Relaxed structures from a DFT study of these cases:
- a Ge dangling bond (backed by two Ge and one O) with Sb in place of the Ge near the interface of GeO2 on Ge(001)
- a Ge dangling bond (backed by two Ge and one O) near the interface of GeO2 on Ge(001)

They can include metastable forms and reference structures, such as a clean host or a free molecule. Learned potentials proposed many of the starting structures, and made any amorphous part.

A periodic cell (Ge123H5O63Sb, charge +1, net moment 1 μB), relaxed in HSE06:
192
Lattice="11.3532 0 0 0 11.3532 0 0.4811 -0.3806 28.5721" pbc="T T T"
O 4.98 4.827 0.132
H 4.324 9.243 0.082
O 5.779 0.48 0.657
O 8.562 8.216 0.81
O 3.141 2.806 0.852
H 11.137 5.396 1.014
Ge 7.189 1.331 1.339
Ge 2.003 7.418 1.288
Ge 9.744 9.457 1.319
Ge 1.946 1.632 1.448
Ge 4.256 4.012 1.52
Ge 10.166 4.336 1.536
Ge 3.836 9.143 1.511
Ge 7.431 7.093 1.651
Ge 2.917 5.619 2.747
Ge 0.171 8.377 2.659
Ge 3.027 11.161 2.711
Ge 8.591 11.167 2.664
Ge 0.158 2.728 2.763
Ge 5.891 2.768 2.831
Ge 5.717 8.33 2.865
Ge 8.72 5.576 3.021
Ge 10.052 1.24 4.095
Ge 1.499 9.857 4.147
Ge 4.466 1.237 4.155
Ge 1.53 4.18 4.192
Ge 7.168 9.838 4.172
Ge 7.239 4.148 4.31
Ge 4.372 6.886 4.277
Ge 10.195 7.026 4.262
Ge 3.002 2.708 5.524
Ge 8.684 2.668 5.595
Ge 2.938 8.404 5.574
Ge 8.658 8.437 5.561
Ge 0.094 11.232 5.588
Ge 5.792 5.522 5.704
Ge 0.178 5.565 5.679
Ge 5.832 11.237 5.652
Ge 1.551 1.315 6.953
Ge 10.08 4.116 7.018
Ge 7.252 7.005 6.994
Ge 4.38 9.806 7.005
Ge 10.046 9.824 7.035
Ge 7.258 1.292 7.053
Ge 4.374 4.081 7.057
Ge 1.583 6.989 7.067
Ge 2.958 -0.104 8.38
Ge 0.164 2.712 8.42
Ge 8.647 5.56 8.391
Ge 5.824 8.4 8.417
Ge 11.474 8.394 8.442
Ge 5.816 2.692 8.461
Ge 2.989 5.545 8.466
Ge 8.658 11.235 8.476
Ge 4.352 1.287 9.849
Ge 7.241 4.16 9.821
Ge 10.049 6.953 9.842
Ge 1.572 9.827 9.813
Ge 10.108 1.302 9.858
Ge 1.556 4.121 9.871
Ge 4.43 6.976 9.85
Ge 7.22 9.812 9.869
Ge 5.756 -0.132 11.25
Ge 8.692 2.772 11.214
Ge 3.002 8.424 11.225
Ge 11.531 -0.135 11.256
Ge 2.965 2.708 11.314
Ge 5.819 5.536 11.263
Ge 11.479 5.544 11.255
Ge 8.637 8.37 11.269
Ge 7.189 1.379 12.528
Ge 1.579 6.987 12.594
Ge 10.138 9.764 12.641
Ge 1.552 1.256 12.747
Ge 10.081 4.144 12.715
Ge 4.39 4.157 12.717
Ge 7.205 6.951 12.69
Ge 4.362 9.827 12.726
Ge 8.6 -0.095 13.806
Ge 5.845 2.719 14.082
Ge 2.934 5.613 14.081
Ge 8.699 5.613 14.104
Ge 0.243 8.35 14.1
Ge 5.739 8.343 14.099
Ge 2.976 -0.125 14.228
Ge 11.525 2.746 14.152
Ge 7.325 9.792 15.235
Ge 10.099 1.081 15.317
Ge 7.16 4.294 15.46
Ge 10.21 6.905 15.537
Ge 4.482 1.302 15.571
Ge 1.586 4.197 15.565
Ge 4.213 7.073 15.606
Ge 1.602 9.732 15.677
Ge 9.169 8.874 16.522
Ge 10.938 10.633 16.68
Ge 6.01 11.127 16.737
O 7.972 3.483 16.846
Ge 5.58 5.524 16.836
Ge 3.333 3.059 16.891
Ge 8.677 1.937 17.16
Sb 11.238 5.223 17.278
Ge 2.974 8.442 17.299
H 7.072 0.773 17.396
O 4.536 4.232 17.469
O 6.429 6.397 18.129
O 8.448 8.798 18.145
O 10.854 0.088 18.273
O 2.574 2.441 18.36
Ge 4.775 9.788 18.415
O 2.129 7.44 18.57
O 8.691 1.795 18.881
O 4.166 -0.178 19.3
O 10.739 7.497 19.309
Ge 9.246 8.383 19.637
O 5.625 8.758 19.568
O 6.811 3.82 19.667
Ge 6.42 7.21 19.678
O 1.149 9.74 19.655
Ge 1.008 8.009 19.808
Ge 11.117 10.79 19.869
Ge 2.665 2.956 20.024
Ge 8.302 3.005 20.091
O 9.725 3.996 20.163
O 3.914 4.145 20.214
O 1.179 3.783 20.371
O 8.018 7.423 20.389
O 9.759 9.838 20.459
Ge 5.534 4.434 20.727
O 5.65 6.162 20.845
O 11.528 0.725 20.922
Ge 4.087 0.304 20.968
O 2.905 1.576 21.049
Ge 11.065 3.916 21.293
O 5.663 0.893 21.423
O 1.259 7.632 21.485
O 8.094 2.154 21.584
O 3.635 10.266 21.891
O 10.983 5.447 22.058
Ge 6.522 2.098 22.344
O 5.819 3.694 22.278
Ge 11.331 1.086 22.623
O 10.842 2.754 22.552
O 5.729 8.415 22.606
Ge 0.47 6.756 22.796
O 10.153 -0.005 23.235
Ge 4.489 9.516 23.211
O 10.48 7.54 23.634
O 1.379 0.977 23.653
O 3.431 2.872 23.655
O 7.742 6.429 23.718
Ge 6.16 7.189 23.802
O 1.765 6.278 23.861
O 6.789 1.718 23.994
O 4.712 6.175 24
H 3.927 3.595 24.05
O 3.273 8.647 24.106
O 5.064 10.841 24.181
Ge 2.139 2.223 24.617
Ge 9.271 6.71 24.626
Ge 3.223 6.966 24.565
O 7.943 10.508 24.569
Ge 6.546 0.173 24.753
Ge 9.565 -0.216 24.874
O 0.994 3.491 24.935
O 10.073 5.23 25.102
O 6.1 8.259 25.191
O 10.417 9.814 25.606
H 9.595 1.06 25.688
O 2.842 1.484 26.029
Ge 11.242 4.287 26.003
O 8.758 7.602 26.051
O 3.078 6.733 26.289
O 6.418 0.624 26.423
O 1.659 10.218 26.46
Ge 7.121 7.981 26.562
O 10.369 3.004 26.819
O 0.461 7.748 26.907
Ge 11.506 9.458 26.892
Ge 2.655 0.131 27.092
O 0.856 5.117 27.206
O 6.406 6.559 27.255
Ge 1.725 6.639 27.422
O 4.173 10.717 27.502
O 6.903 9.397 27.555
Ge 5.91 10.857 27.638
O 8.091 4.303 27.687
Ge 9.333 3.188 28.231
Ge 6.928 5.382 28.438
O 10.821 9.897 28.442
O 1.776 0.642 28.509
O 8.589 1.62 28.554

A periodic cell (Ge123H5O63Sb), relaxed in HSE06:
192
Lattice="11.3532 0 0 0 11.3532 0 0.4811 -0.3806 28.5721" pbc="T T T"
O 5.005 4.848 0.144
H 4.331 9.304 0.076
O 5.808 0.547 0.574
O 8.579 8.242 0.818
O 3.157 2.832 0.857
H 11.158 5.432 1.031
Ge 7.205 1.356 1.324
Ge 2.03 7.432 1.295
Ge 9.764 9.479 1.331
Ge 1.969 1.654 1.461
Ge 4.277 4.032 1.532
Ge 10.188 4.366 1.542
Ge 3.857 9.173 1.507
Ge 7.453 7.119 1.666
Ge 0.193 8.394 2.666
Ge 3.045 11.181 2.727
Ge 8.601 11.19 2.666
Ge 0.177 2.752 2.77
Ge 5.91 2.78 2.837
Ge 2.94 5.638 2.761
Ge 5.733 8.355 2.87
Ge 8.739 5.598 3.034
Ge 10.066 1.264 4.099
Ge 4.485 1.256 4.172
Ge 1.548 4.201 4.205
Ge 1.516 9.876 4.16
Ge 7.184 9.861 4.184
Ge 7.255 4.165 4.319
Ge 4.392 6.91 4.287
Ge 10.215 7.048 4.276
Ge 3.018 2.729 5.542
Ge 8.704 2.69 5.608
Ge 2.956 8.424 5.588
Ge 8.675 8.46 5.577
Ge 0.106 11.255 5.599
Ge 5.809 5.543 5.716
Ge 0.199 5.587 5.696
Ge 5.851 11.257 5.671
Ge 1.564 1.335 6.97
Ge 10.095 4.141 7.034
Ge 7.268 7.027 7.011
Ge 4.395 9.823 7.023
Ge 7.283 1.312 7.069
Ge 4.392 4.103 7.075
Ge 1.605 7.01 7.085
Ge 10.062 9.848 7.054
Ge 2.971 -0.088 8.397
Ge 0.174 2.735 8.437
Ge 8.665 5.585 8.413
Ge 5.837 8.418 8.44
Ge 8.675 -0.098 8.504
Ge 5.844 2.716 8.472
Ge 3.009 5.567 8.491
Ge 11.493 8.416 8.457
Ge 4.383 1.301 9.848
Ge 7.26 4.183 9.844
Ge 1.584 9.845 9.837
Ge 10.122 1.329 9.885
Ge 1.565 4.144 9.89
Ge 4.453 6.991 9.886
Ge 10.067 6.982 9.864
Ge 7.232 9.827 9.896
Ge 8.702 2.8 11.248
Ge 0.193 -0.11 11.28
Ge 5.769 -0.115 11.276
Ge 2.999 2.723 11.296
Ge 5.853 5.556 11.306
Ge 11.485 5.57 11.283
Ge 3.016 8.441 11.253
Ge 8.654 8.392 11.301
Ge 7.192 1.403 12.559
Ge 1.582 7.018 12.63
Ge 1.613 1.277 12.732
Ge 4.398 4.161 12.721
Ge 7.25 6.964 12.748
Ge 10.119 9.82 12.669
Ge 10.096 4.17 12.752
Ge 4.377 9.837 12.761
Ge 8.617 -0.025 13.87
Ge 5.817 2.719 14.109
Ge 11.56 2.715 14.104
Ge 2.95 5.611 14.082
Ge 5.781 8.373 14.137
Ge 11.574 8.401 14.104
Ge 8.695 5.596 14.199
Ge 2.987 -0.111 14.259
Ge 7.317 9.865 15.296
Ge 10.055 1.248 15.358
Ge 7.217 4.144 15.532
Ge 1.606 4.159 15.521
Ge 4.515 1.26 15.634
Ge 4.271 7.026 15.603
Ge 10.238 6.961 15.576
Ge 1.547 9.786 15.695
Ge 9.18 8.943 16.536
Ge 10.888 10.772 16.705
Ge 8.863 2.83 16.757
Ge 3.332 3.037 16.881
Ge 5.631 5.453 16.861
Ge 6.013 11.116 16.882
O 9.882 4.199 17.142
Ge 2.926 8.399 17.244
Sb 11.431 5.343 17.369
O 4.492 4.243 17.49
H 6.882 0.602 17.817
O 8.417 8.832 18.147
O 6.389 6.408 18.159
O 10.859 0.155 18.335
O 8.456 2.116 18.331
O 2.527 2.477 18.362
Ge 4.679 9.712 18.365
O 2.006 7.401 18.488
O 3.973 11.069 19.252
O 10.651 7.495 19.354
O 6.797 3.917 19.569
O 5.485 8.711 19.591
Ge 6.355 7.208 19.712
Ge 9.179 8.424 19.651
O 1.113 9.7 19.67
Ge 8.278 3 19.813
Ge 0.946 7.973 19.778
Ge 11.107 10.782 19.888
Ge 2.65 2.948 20.033
O 9.718 3.931 20.116
O 3.894 4.142 20.248
O 7.943 7.49 20.422
O 1.167 3.743 20.461
O 9.724 9.867 20.476
Ge 5.539 4.403 20.7
Ge 4.012 0.221 20.905
O 5.651 6.127 20.905
O 11.57 0.68 20.969
O 2.924 1.565 21.048
O 8.066 1.929 21.169
O 5.635 0.703 21.323
Ge 11.002 3.856 21.295
O 1.246 7.533 21.437
O 3.543 10.233 21.898
Ge 6.595 1.919 22.109
O 10.914 5.381 22.085
O 5.898 3.522 22.163
Ge 11.297 1.061 22.646
O 10.727 2.701 22.558
O 5.692 8.395 22.582
Ge 0.432 6.705 22.759
Ge 4.447 9.492 23.183
O 10.138 -0.054 23.253
O 3.419 2.883 23.647
O 10.45 7.523 23.587
O 1.343 0.993 23.683
O 6.985 1.538 23.744
O 7.709 6.407 23.697
Ge 6.123 7.16 23.768
O 1.721 6.264 23.853
H 3.935 3.587 24.049
O 4.676 6.139 23.964
O 3.252 8.622 24.106
O 5.067 10.812 24.139
Ge 3.192 6.935 24.542
Ge 6.585 0.11 24.648
Ge 2.122 2.25 24.611
Ge 9.242 6.708 24.591
O 7.953 10.383 24.603
Ge 9.558 -0.285 24.889
O 0.98 3.528 24.905
O 10.049 5.244 25.108
O 6.048 8.214 25.17
O 10.463 9.777 25.608
H 9.547 0.99 25.709
O 2.811 1.535 26.042
Ge 11.234 4.307 25.99
O 8.733 7.614 26.008
O 6.433 0.662 26.296
O 3.073 6.695 26.267
Ge 7.101 8.001 26.525
O 1.687 10.232 26.475
O 10.372 3.018 26.808
O 0.49 7.755 26.945
Ge 11.54 9.462 26.913
Ge 2.667 0.165 27.091
O 0.847 5.121 27.206
O 6.411 6.6 27.287
Ge 1.745 6.625 27.431
O 6.9 9.443 27.484
O 4.205 10.775 27.455
Ge 5.942 10.926 27.554
O 8.109 4.336 27.691
Ge 9.357 3.223 28.231
O 10.837 9.92 28.449
O 1.801 0.652 28.524
Ge 6.948 5.413 28.453
O 8.622 1.653 28.556

A periodic cell (Ge123H5O63Sb, charge +2), relaxed in HSE06:
192
Lattice="11.3532 0 0 0 11.3532 0 0.4811 -0.3806 28.5721" pbc="T T T"
O 4.986 4.827 0.135
H 4.338 9.243 0.081
O 5.785 0.472 0.659
O 8.566 8.221 0.814
O 3.139 2.813 0.859
H 11.146 5.4 1.013
Ge 7.191 1.33 1.334
Ge 2.008 7.417 1.278
Ge 9.749 9.46 1.316
Ge 1.95 1.632 1.449
Ge 4.26 4.015 1.52
Ge 10.173 4.339 1.527
Ge 3.843 9.142 1.507
Ge 7.436 7.094 1.646
Ge 2.921 5.625 2.75
Ge 0.182 8.378 2.658
Ge 3.036 11.16 2.712
Ge 8.598 11.172 2.668
Ge 0.161 2.73 2.763
Ge 5.896 2.768 2.833
Ge 5.725 8.332 2.867
Ge 8.73 5.576 3.018
Ge 10.055 1.247 4.096
Ge 1.503 9.863 4.145
Ge 4.472 1.24 4.154
Ge 1.533 4.184 4.189
Ge 7.173 9.844 4.172
Ge 7.244 4.154 4.306
Ge 4.375 6.893 4.277
Ge 10.2 7.032 4.256
Ge 3.009 2.709 5.528
Ge 8.687 2.675 5.6
Ge 2.942 8.412 5.577
Ge 8.668 8.44 5.565
Ge 0.099 11.239 5.591
Ge 5.796 5.528 5.704
Ge 0.186 5.567 5.683
Ge 5.838 11.24 5.658
Ge 1.553 1.324 6.954
Ge 10.083 4.124 7.019
Ge 7.254 7.013 6.992
Ge 4.379 9.815 7.008
Ge 10.049 9.837 7.036
Ge 7.257 1.304 7.056
Ge 4.378 4.091 7.056
Ge 1.583 7.004 7.07
Ge 2.958 -0.096 8.388
Ge 0.17 2.721 8.426
Ge 8.65 5.568 8.392
Ge 5.83 8.409 8.417
Ge 11.475 8.407 8.448
Ge 8.66 -0.108 8.478
Ge 5.815 2.702 8.472
Ge 2.995 5.553 8.47
Ge 7.24 4.175 9.825
Ge 10.047 6.964 9.84
Ge 1.565 9.848 9.824
Ge 4.346 1.299 9.857
Ge 10.105 1.32 9.859
Ge 1.561 4.133 9.876
Ge 4.434 6.992 9.85
Ge 7.216 9.829 9.868
Ge 8.687 2.78 11.22
Ge 3.005 8.437 11.223
Ge 5.754 -0.119 11.257
Ge 11.523 -0.11 11.268
Ge 2.965 2.722 11.332
Ge 5.825 5.549 11.274
Ge 11.477 5.558 11.253
Ge 8.637 8.388 11.263
Ge 7.184 1.393 12.539
Ge 1.577 7.002 12.585
Ge 10.125 9.782 12.637
Ge 4.401 4.167 12.729
Ge 10.075 4.167 12.715
Ge 7.204 6.985 12.691
Ge 4.355 9.84 12.727
Ge 1.54 1.288 12.775
Ge 8.586 -0.091 13.815
Ge 5.858 2.732 14.109
Ge 2.937 5.631 14.069
Ge 8.684 5.62 14.099
Ge 0.25 8.379 14.082
Ge 5.731 8.36 14.106
Ge 2.964 -0.115 14.23
Ge 11.485 2.773 14.185
Ge 10.08 1.075 15.335
Ge 7.301 9.813 15.252
Ge 7.19 4.303 15.496
Ge 10.2 6.958 15.523
Ge 4.464 1.311 15.566
Ge 1.598 4.241 15.586
Ge 4.225 7.061 15.601
Ge 1.601 9.735 15.681
Ge 9.147 8.904 16.537
Ge 10.943 10.637 16.696
O 8.139 3.538 16.825
Ge 5.962 11.129 16.753
Ge 3.329 3.059 16.904
Ge 5.588 5.521 16.855
Ge 8.648 1.912 17.178
Sb 11.233 5.309 17.268
Ge 2.95 8.4 17.286
H 7.023 0.811 17.388
O 4.544 4.223 17.469
O 6.405 6.418 18.145
O 8.437 8.797 18.158
O 10.858 0.076 18.294
O 2.574 2.43 18.365
Ge 4.73 9.774 18.442
O 2.02 7.328 18.463
O 8.65 1.78 18.895
O 4.127 -0.183 19.311
O 10.706 7.422 19.271
Ge 9.237 8.348 19.639
O 5.603 8.762 19.589
O 1.155 9.655 19.565
O 6.813 3.841 19.667
Ge 6.397 7.215 19.703
Ge 0.978 7.935 19.77
Ge 11.156 10.735 19.868
Ge 2.668 2.96 20.028
Ge 8.294 3.01 20.1
O 9.737 3.974 20.137
O 3.913 4.155 20.192
O 1.177 3.794 20.342
O 8.002 7.412 20.401
O 9.811 9.772 20.468
Ge 5.526 4.434 20.733
O 11.621 0.632 20.936
O 5.63 6.163 20.863
Ge 4.083 0.309 20.982
O 2.917 1.596 21.067
Ge 11.069 3.892 21.281
O 5.668 0.893 21.408
O 1.241 7.581 21.445
O 8.09 2.172 21.596
O 3.63 10.27 21.901
O 10.971 5.41 22.07
Ge 6.514 2.095 22.349
O 5.802 3.687 22.277
O 10.858 2.7 22.508
Ge 11.369 1.041 22.621
O 5.726 8.415 22.602
Ge 0.462 6.728 22.788
O 10.176 -0.038 23.223
Ge 4.488 9.514 23.217
O 10.478 7.527 23.617
O 1.403 0.961 23.666
O 3.438 2.875 23.668
O 7.74 6.425 23.708
O 1.769 6.269 23.841
Ge 6.159 7.186 23.797
O 6.78 1.717 23.998
O 4.712 6.17 23.992
H 3.941 3.587 24.074
O 3.268 8.641 24.101
O 5.066 10.839 24.184
Ge 2.146 2.221 24.626
Ge 9.267 6.703 24.618
Ge 3.222 6.959 24.555
O 7.948 10.508 24.556
Ge 6.55 0.169 24.753
Ge 9.573 -0.225 24.861
O 0.982 3.48 24.919
O 10.073 5.225 25.096
O 6.098 8.255 25.186
O 10.413 9.807 25.61
H 9.61 1.062 25.659
O 2.84 1.494 26.048
Ge 11.241 4.28 25.995
O 8.758 7.596 26.043
O 3.075 6.724 26.279
O 6.428 0.619 26.425
O 1.663 10.217 26.459
Ge 7.122 7.978 26.555
O 10.371 2.997 26.815
O 0.46 7.746 26.911
Ge 11.509 9.457 26.89
Ge 2.658 0.128 27.095
O 0.855 5.109 27.199
O 6.407 6.558 27.253
Ge 1.723 6.631 27.409
O 4.177 10.716 27.507
O 6.904 9.39 27.554
Ge 5.915 10.851 27.637
O 8.096 4.301 27.687
Ge 9.338 3.184 28.225
Ge 6.933 5.381 28.431
O 10.83 9.898 28.444
O 1.781 0.63 28.518
O 8.596 1.618 28.557
